Calculated properties

ordered Hf0.5Zr0.5O2 (space group #4), point defect Mn_Zr, ordered phase of the alloy
functional: HSE06
remark: this method missed its lab check on levels
zero-phonon energy for electron capture at a centre of charge -1: 3.04 eV
E_rel (e⁻ capture at q = -1): 1.56 eV
average phonon energy for electron capture in charge state -1: 68 meV
lower-bound Huang-Rhys factor for capture of an electron by the defect with charge -1: 23.1
classical ΔEb for nonradiative electron capture at charge -1: 0.35 eV
PL peak position for radiative electron capture by the -1 charge state: 1.47 eV